Calculated properties

Compound & Symmetry & System & Method & Remark & Result \\
\hline
HfTiNb$_6$ intermetallic & Cmmm & tungsten substituting for niobium (next to 2 Hf, 10 Nb and 2 Ti), 1 out of 24 & SCAN+rVV10 & doubtful: it includes the strain energy of another functional's geometry & substitution energy E$_{sub}$ 0.00 eV \\
Al$_3$AsInN$_3$ & Pm & - & DFT-r2SCAN & - & density of states within about 0.4 eV of the Fermi energy 0.042 states/eV per atom \\
Ti3Ag2 & I4/mmm & neutral Ti-on-Ag antisite, 25-atom cell, Ag-rich & optB88-vdW & doubtful: it includes the strain energy of another functional's geometry & formation energy E$_f$ 0.68 eV \\
Hf$_3$IrAl$_3$Si$_2$ (hafnium iridium aluminum silicide) & P-62m & (10-10) surface plane, thickness t = 17.0 Å & optB88-vdW & - & calculated electronic band gap 0.00 eV \\
Nb$_2$CoSi$_2$ (niobium cobalt silicide) & C2/m & - & DFT-PBEsol & - & density of states within about 0.2 eV of the Fermi energy 0.547 states/eV per atom \\
BaCu$_2$Al intermetallic & P6$_3$/mmc & (10-10) surface plane, thickness t = 7.4 Å & DFT-HSE06 & - & calculated electronic band gap 0.00 eV \\
SSe$_4$Sn$_5$ & I4/mmm & (100) surface plane, thickness t = 4.2 Å & DFT (LDA) & - & calculated electronic band gap 1.04 eV \\
HfNb$_2$TiO$_8$ (hafnium niobium titanium oxide) & Pm & neutral niobium vacancy (site 1 of 2), 24 atoms per supercell, pure elements as reference & MACE-MPA-0 (machine-learned potential) & doubtful: it relaxed to a cell whose proportions differ from the given one's by over 8% & formation energy E$_f$ 5.07 eV \\
Ti$_{12}$Zn$_3$Sn intermetallic & Im-3m & - & DFT-r2SCAN & - & atomic volume 16.5 Å^3/atom \\
tetragonal scheelite BiO$_4$V & - & niobium substituting for bismuth, 1 out of 4 & DFT-r2SCAN & - & cell parameter a 5.030 Å; c 11.37 Å; ⟨d⟩ from the doped site to its 8 NNs 2.173 Å; change in cell volume per atom -5.684 % \\
corundum-type Ti2O3 & R-3c & - & PBEsol+DMFT & - & largest long-lived d-shell local moment in the paramagnetic state 0.162 μ_B; largest instantaneous d-electron local moment 1.330 μ_B \\
Ga$_4$GeSb$_2$Te & I-42m & (100) surface plane, thickness t = 12.1 Å & DFT-PBEsol & - & surface formation energy 0.77 J/m2 \\